Simulation summary

orthorhombic SrPd<sub>5</sub>Sn<sub>3</sub> (#62); RPBE (remark: on (100)); RPBE potential of zero charge U<sub>PZC</sub>: -1.84 V; C<sub>dl</sub> (RPBE): 14.8 μF/cm²
PdGeSb (Pbca); RPBE (remark: on (001)); RPBE potential of zero charge U<sub>PZC</sub>: -0.10 V; C<sub>dl</sub> (RPBE): 15.7 μF/cm²